Computed values

[HSE06 on r²SCAN geometries] amorphous InGaZnO4 (a-InGaZnO4), Ga atom (bonded to 4 O; 3.63 Å from the defect) at interstitial H (charge -1; as H on metal; nearest metals Zn at 1.7 Å, Ga at 1.7 Å, Ga at 3.1 Å, In at 3.4 Å and In at 3.4 Å) (remark: such values missed their lab check; a learned potential made the glass; usually not the lowest form at this charge; includes a lasting rearrangement of the glass): quadrupole coupling C_Q of ⁷¹Ga = 23.5 MHz